DFT results

- LaIrGe (#109), cell parameters taken from LaAlGe: r²SCAN elastic stiffness c33 162.7 GPa, elastic stiffness c44 18.19 GPa, Voigt-Reuss-Hill Poisson ratio ν_VRH 0.384, longitudinal wave velocity of the polycrystalline aggregate 3.672 km s⁻¹, polycrystalline shear wave velocity 1.593 km s⁻¹, ΘD (elastic) 186.9 K
- CoNiGeSi (#6), (001)-plane biaxial strain: +2%: DFT-LDA V/N 12.2 Å^3/atom
- NbHfSi2 (Pmmn): GGA-PBE (remark: doubtful: it includes the strain energy of another functional's geometry) formation enthalpy -0.41 eV per atom
- Ag2CoInF7 (#74): PBE+U V/N 15.1 Å^3/atom